{"compound": "WC", "space_group": "P-6m2", "system": "dissolved Na, rich limits set by the pure elements or spontaneous vacancies, ignoring other compounds", "method": "optB86b-vdW on r2SCAN geometries", "remark": "the same calculation in r2SCAN missed its lab check; may not be converged with the cell's size; this route is in doubt", "equilibrium activation energy for diffusion by the W vacancy mechanism, relative to its most stable site (W-rich limit) [eV]": 9.19, "Q (V_W mechanism, equilibrium, C-rich, from the most stable site) [eV]": 8.70}
{"compound": "WSi2", "space_group": "I4/mmm", "system": "dissolved Cu, rich limits set by the pure elements or spontaneous vacancies, ignoring other compounds", "method": "r2SCAN", "remark": "this method missed its lab check; may not be converged with the cell's size; this route is in doubt", "equilibrium activation energy for diffusion by the W vacancy mechanism, relative to its most stable site (W-rich limit) [eV]": 12.45, "Q (V_Si mechanism, equilibrium, W-rich, from the most stable site) [eV]": 2.77, "Q (V_W mechanism, equilibrium, Si-rich, from the most stable site) [eV]": 10.12, "equilibrium activation energy for diffusion by the Si vacancy mechanism, relative to its most stable site (Si-rich limit) [eV]": 3.24}
{"compound": "W2C", "space_group": "P-31m", "system": "dissolved Ni, rich limits set by the pure elements or spontaneous vacancies, ignoring other compounds", "method": "r2SCAN", "remark": "this method missed its lab check", "equilibrium activation energy for diffusion by the W vacancy mechanism, relative to its most stable site (W-rich limit) [eV]": 3.95, "Q (V_W mechanism, equilibrium, C-rich, from the most stable site) [eV]": 3.91}